DFT results

Task: estimate the r2SCAN+rVV10 result for the band of the rock of CH3 bonded to N (the 3rd highest in wavenumber of 3 such; 2 modes per cell) at the reacting site after the step O-H* + SiMe2(NMe2)2 → O-SiMe2(NMe2)* + HNMe2 on hydroxylated α-Al2O3(0001), with 15.3 bridging OH per nm² (1.4 nm² cell) (remark: not checked against measurements; the product may have lower forms).
Answer: IR intensity per cell with the field normal to the surface 0.0 km/mol

Q: What does CCSD(T)//ωB97X-D3(BJ) give for the abstraction reaction MoI4 + H → MoI3 + HI in the gas phase (remark: the same calculation in ωB97M-V missed its lab check on transition metals' reaction enthalpies)?
A: The molar reaction enthalpy ΔrH at T = 298 K is -75.0 kJ/mol.

Q: What does HSE06 hybrid DFT give for substitutional As on the O site (As_O) in alpha-quartz SiO2 (No. 154) (spin magnetic moments of 0 and 1 μB in charge states +1 and 0, respectively) (remark: the spin is unsure; a lower state was found; such barriers missed their lab check, and real ones can be far lower)?
A: The classical hole capture barrier at charge 0 from the configuration coordinate diagram is 0.92 eV and the Marcus-theory energy barrier to hole capture, initial charge 0 is 0.52 eV.

Task: estimate the RPBE//rev-vdW-DF2 result for the reaction CH2CHCH* → C2H2* + CH2* on Cu(111) (remark: not checked against measurements).
Answer: surface reaction energy ΔE, each adsorbate in its own cell 1.06 eV